First-principles data

Calculations on the gas-phase reaction SiCl3(dmp) → SiCl3 + dmp (dmp: 3-dimethylaminopropyl) with a collision-limit estimate on PBE0-D3(BJ) (remark: not checked against measurements) yield a log10 of the upper limit to the high-pressure-limit rate constant (s⁻¹) at 200 °C of -19.7, a log10 of the upper limit to the high-pressure-limit rate constant (s⁻¹) at 300 °C of -12.6 and a log10 of the upper limit to the high-pressure-limit rate constant (s⁻¹) at 400 °C of -7.5.